Crystal; Symmetry; Case; Functional; Remark; Substitution energy [eV]
SnGe3Si10; R3m; P substituting for Si (site 7 of 10), 1 in 30; r²SCAN+SOC; doubtful: it includes the strain energy of another functional's geometry; 0.38
Nb3 Te4; #176; substitutional Ag impurity at the Nb site, 1 out of 12; HSE06; -; 1.84
Al4 C1 O4; #36; substitutional P impurity at the C site, 1 out of 6; PET-OMAD-S (machine-learned potential); -; 0.59
tetragonal PdS; -; substitutional Cd impurity at the Pd site (site 2 of 3), 1 out of 16; PBEsol; -; 0.29
α-As2Te3; C2/m; Au substituting for As (6-fold site), 1 in 12; MS1; doubtful: it includes the strain energy of another functional's geometry; 0.42
Ge4SSe3; Pm; Cl substituting for S (site 1 of 2), 1 in 4; HSE06; doubtful: it includes the strain energy of another functional's geometry; 0.76
Au1 La1 S2; #7; substitutional Te impurity at the S site (next to 2 Au), 1 out of 16; PBEsol; -; 0.87
In1 Mg3 Rh3; #166; substitutional Cu impurity at the Rh site, 1 out of 12; TM; doubtful: it includes the strain energy of another functional's geometry; 0.85
SrCa2WN4; Pmn21; K substituting for Sr, 1 in 4; r²SCAN+D3(BJ); doubtful: it includes the strain energy of another functional's geometry; 3.51
C3 Si2 Ta1; #8; substitutional Sc impurity at the Ta site (site 2 of 2), 1 out of 6; LDA; doubtful: it includes the strain energy of another functional's geometry; -1.11
MgLa2Zn4In3; C222; Ag substituting for In (4-fold site), 1 in 9; optB88-vdW; doubtful: it includes the strain energy of another functional's geometry; 0.60
Ge1 In1 Te1; #166; substitutional Sn impurity at the In site, 1 out of 8; rev-vdW-DF2; -; 0.77
Re2SSe3; P-1; Br substituting for Se (site 2 of 3), 1 in 18; PET-OMat-S+D3(BJ) (machine-learned potential); -; 0.16
Mg2 Si1; #225; substitutional W impurity at the Mg site, 1 out of 32; r2SCAN; -; 3.18
S3 Ti1; #11; substitutional Li impurity at the Ti site, 1 out of 8; vdW-DF-C09; doubtful: it includes the strain energy of another functional's geometry; 4.11
La1 Ni4 Sc1; #216; substitutional Zr impurity at the Sc site, 1 out of 4; PBEsol; -; 0.59